Task: estimate the optB88-vdW//rev-vdW-DF2 result for the elementary reaction WOF₄* → WF₄* + O* on Si-terminated WSi₂(112) (tetragonal phase) at a preadsorbed Si coverage of 14.5 nm⁻² (simulation cell of 1.24 nm² in the surface plane) (remark: the same calculation in rev-vdW-DF2 missed its lab check on clean surfaces' barriers; the search may have missed a lower arrangement of the layer; only an estimate, as no saddle converged).
Answer: saddle-point energy with respect to the gaseous reactant -0.37 eV

Q: What does ωB97X-D3(BJ) give for the gas-phase reaction CoCp(CO)2 + SiH(OSiH3)3 → CoH(CO)2 + Si(OSiH3)3(cyclo[CHCHCHCHCH]) (second reactant: a molecular model of a hydride; surface modeled: silica)?
A: The ΔS‡ for the triplet channel referenced to the isolated reactants (T = 298 K, p = 1 bar) is -185.5 J/(mol K) and the vibrational zero-point energy of the triplet transition state relative to that of the isolated reactants is -5.9 kJ/mol.

Task: estimate the r²SCAN+rVV10//rev-vdW-DF2 result for Ru(EtCp)2 adsorbed on Ru(10-15) precovered with 5.9 NH per nm² (simulation cell of 1.69 nm² in the surface plane) (remark: the same calculation in rev-vdW-DF2 missed its lab check on clean surfaces; the layer rearranges into a higher form than its reference, and a lower one may exist; an adsorbate's ring lies on the surface, and has nearly left its metal; an adsorbed state may be short-lived; the search may have missed a lower arrangement of the layer).
Answer: adsorption energy E_ads (negative = bound) -1.69 eV and adsorption energy difference from the bare surface (positive if weaker) 1.95 eV

Task: estimate the HSE06 result for H_i in a-In-Ga-O (In:Ga = 1:2) (realization no. 1 of the 180-atom cell, electron chemical potential at the CBM, atomic reference ½H₂) (remark: a learned potential made the glass; the activation energy is too high, to judge by measurements).
Answer: sum of the lowest formation energy and the long-range migration barrier, charge +1 0.52 eV

Q: What does HSE06 give for a complex of N on a lattice site and a vacancy in Ge (at the measured lattice, charge 0, spin 1/2, about Cs symmetry, nucleus: N with 3 Ge at 1.94 to 1.95 Å, part of the defect, 4.35 Å from the atom with the most spin) (remark: probably depends on the cell's size; sensitive to the k-mesh)?
A: The a_iso(¹⁴N) is -0.08 MHz, the ¹⁴N anisotropic hyperfine constant b (A∥ = a + 2b) is 0.11 MHz, the ¹⁴N quadrupole coupling constant e²qQ/h is -4.50 MHz, the nuclear quadrupole coupling asymmetry η is 0.00, the net spin within the atom's Voronoi cell is 0.003 electrons and the atomic p spin population ρ_p (PAW sphere) is 0.001 electrons.

Task: estimate the LDA on r²SCAN+rVV10 geometries result for a polar orthorhombic Hf₀.₅Zr₀.₅O₂(111) thin film (space group Pca2_1) with iridium (111) top and bottom electrodes shorted together (6 cation planes thick, ordered alloy, fcc Ir strained to fit the film, abrupt single-domain model, polarization counted from cubic fluorite, with 1/2 O removed and 1/2 F added for each outermost cation at its top interface, polarized toward the top interface) (remark: not checked against measurements).
Answer: out-of-plane electric field in the film (negative when opposite to the polarization) -0.2 MV/cm

Q: What does PBEsol ΔSCF on r²SCAN+rVV10 geometries give for a surface Hf atom (bonded to 6 O, and to N of the adsorbate; 1.5 Å below the adsorbate-free surface's top heavy atom; one of 2 alike) beside intact adsorbed SiH2(NEt2)2 on hydroxylated (1̄11) face of monoclinic-phase HfO₂ bearing 2.3 terminal and 2.3 bridging OH groups per square nanometer (adsorption density 0.57 nm⁻²) (remark: its lab check passed, but had no case like this; less sure for a transition metal in a compound)?
A: The binding energy offset of the hafnium 4f7/2 photoemission peak from the substrate's own peak is 0.02 eV.

Q: What does LAK on r²SCAN geometries give for monoclinic β-Ga₂O₃ (C2/m) with 4.17% of the Ga atoms replaced by Re (1.6×10²¹ cm⁻³) (neutral impurity under periodic boundary conditions, site surrounded by 6 O, site-symmetry group m (C_s), cell held at the undoped r2SCAN lattice, without spin-orbit coupling) (remark: not checked against measurements; dopant states pin the Fermi level, so the carrier count is an estimate)?
A: The Re character of the CBM is 3.2 % and the conduction-band-edge spin splitting ΔE_c (minority − majority) is 0.005 eV.